Calculated properties

Calculations on hexafluoroacetylacetone (enol) adsorbed on hydroxylated monoclinic HfO2(-111), with 2.3 terminal OH, 2.3 bridging OH and 2.3 H2O per nm² (coverage 0.76 per nm², reacted: split into C5HO2F6 (on Hf) and H (on O), 1 O-H bond opened) with r2SCAN+rVV10 (remark: not checked against measurements; other products may be lower) yield a reactive adsorption energy from the gas (negative if exothermic) of -1.66 eV.
Calculations on [Cu(H2O2)(O2)(H2O)4]+ in water (octahedral, triplet, ligand bound by 1 O and 1 OH, protonated at O and coordinated O; ligand, in any protonation state: peroxide) with B3LYP-D4/C-PCM with no outer waters (remark: a ligand is largely a radical, so the oxidation state is only formal) yield a largest harmonic vibrational wave number ν̃ of 3836 cm^-1.
Calculations on the reaction MoCp(CO)2(NO)* + O* → Mo(CO)2(NO)* + cyclo[CH(O)CHCHCHCH]* on Mo(321) precovered with 10.8 O per nm² (A = 1.67 nm²) with RPBE//rev-vdW-DF2 (remark: the surface itself rearranges; the layer rearranges into a higher form than its reference, and a lower one may exist; only an estimate, as no saddle converged; the clean surface's cell may differ in width; the clean surface's value is doubtful) yield a transition-state energy relative to that on the clean surface, both referenced to the gas phase of 3.57 eV.
Calculations on gaseous Hf(OMe)4(PMe3) (name: tetramethoxo(trimethylphosphine)hafnium) with binary-encounter-Bethe (BEB) theory on G0W0 levels//ωB97X-D3(BJ) (remark: not checked against measurements) yield a total electron-impact ionization cross section at 70 eV of 38.7 Å², a total electron-impact ionization cross section at 100 eV of 37.9 Å², a total electron-impact ionization cross section at 200 eV of 30.3 Å², a total electron-impact ionization cross section at 500 eV of 17.9 Å² and a total electron-impact ionization cross section at 1000 eV of 10.9 Å².
Calculations on the reaction Ge-O + NH3 → Ge-NH2 + H-O of one molecule with one Ge-O bond in amorphous GeO2 (at one 1.75 Å bond picked for a low transition state, with the attacked Ge bonded to 4 O, and the leaving O to 2 Ge at an angle of 160° to the bond) with r2SCAN on r2SCAN+rVV10 geometries (remark: the same calculation in r2SCAN+rVV10 missed its lab check on reaction energies; a learned potential made the glass; the product is barely a minimum) yield a ΔE_rxn (vs. free molecule + empty glass, negative = favourable) of -0.05 eV.
With r2SCAN+rVV10, we obtain for a free-standing (112) film of 8 cation layers cut from tetragonal (P42/nmc) Hf0.5Zr0.5O2 (indexed on a 3.6 × 3.6 × 5.2 Å cell, Hf and Zr in alternate planes, with 1 HCl taken up on each face per 37 Å² cell) (remark: not checked against measurements; it may have no barrier to the lower form; sensitive to the arrangement of H; only metastable) a mean bond length of Cl bound to 1 cation (at the face with the lower vacuum level) of 2.41 Å, a mean Bader charge of Cl bound to 1 cation (at the face with the lower vacuum level) of -0.66 e, an average M–O_3c bond length at the lower-vacuum-level surface of 2.09 Å, an average Bader charge of O bonded to 3 cations at the surface with the lower vacuum level of -1.30 e, an average bond length of OH bonded to 1 cation on the surface with the lower vacuum level of 1.90 Å and a mean net charge per OH from Bader analysis (bound to 1 cation, lower-vacuum-level face) of -0.60 e.
With r2SCAN+rVV10, we obtain for a slab model of the orthorhombic Pca21 ZrO2 (100) surface (free-standing, 6 cation layers) (polar c axis, 1×2 surface cell (51 Å²), unpassivated, 2 In_Zr + 1 V_O per cell, In in the subsurface (second) cation layer) (remark: not checked against measurements) a mean In ECoN of 5.25, an avg. bond length (In) of 2.132 Å, an average net Bader charge per In atom of 1.96 e, a min. In–In pair distance of 3.47 Å, a smallest separation between indium and a vacant oxygen site of 1.94 Å and a mean bond-vector change far from the dopant atoms of 0.03 Å.
Calculations on substitutional Nb replacing one Ti atom at a depth of 2.2 Å beneath the TiN(100) surface with rev-vdW-DF2 (remark: run without spin, though it may be magnetic) yield a signed vertical distance of Nb above the clean slab's top atoms of -2.17 Å, an off-centre displacement of the niobium atom of 0.03 Å, a minimum Nb–N interatomic distance of 2.16 Å, a minimum Nb–Ti interatomic distance of 2.93 Å, an AIM atomic charge q_Nb of 1.64 e and a largest shift in a host atom's position of 0.09 Å.